Computed values

With DFT (LDA), we obtain for LuBiAl₂O₆ in P4/mmm (remark: without LO-TO splitting) a highest optical phonon frequency at Γ of 842 1/cm.